Formula  Space group  System  Functional  Electron work function [eV]
Mg5Rh6Cu (001) surface  Immm  6.5 Å thick  r2SCAN+SOC  4.4
Zr2O  -  (010)-oriented film, ≈8 Å thick, Zr → Ti substitution at the outermost Zr sites  HSE06 hybrid DFT  3.4